the reactant complex of the gas-phase ligand exchange Ti(CH3)Cl3 + Al(C2H5)3 → Ti(C2H5)Cl3 + Al(C2H5)2(CH3), singlet by ωB97X-D3(BJ) => distance between the Ti and C atoms whose bond is broken in the reaction 2.00 Å, MBO of the Ti–C bond that breaks in the reaction 1.22, distance between the Al and C atoms whose bond is broken in the reaction 1.97 Å, MBO of the Al–C bond that breaks in the reaction 1.02, Ti–C distance (bond formed in the reaction) 3.77 Å, MBO of the Ti–C bond that forms in the reaction 0.00
reactant complex of the gas-phase insertion Ti(CH3)2Cp2 + SiCl2 → Ti(SiCl2CH3)(CH3)Cp2, singlet state by ωB97X-D3(BJ) => distance between the Ti and C atoms whose bond is broken in the reaction 2.35 Å, MBO of the Ti–C bond that breaks in the reaction 0.61, Ti–Si distance (bond formed in the reaction) 4.28 Å, MBO of the Ti–Si bond that forms in the reaction 0.10, Si–C distance (bond formed in the reaction) 2.02 Å, MBO of the Si–C bond that forms in the reaction 0.79